Cu3Nb2 (P4/nmm, no. 129) was studied in PBEsol, where its density equals 8.986 g/cm^3, its mean nearest-neighbor separation equals 2.582 Å, its unit-cell edge length a equals 2.724 Å, its lattice constant c equals 18.75 Å and its Nb-site bond length averaged over the 12 nearest neighbours equals 2.783 Å.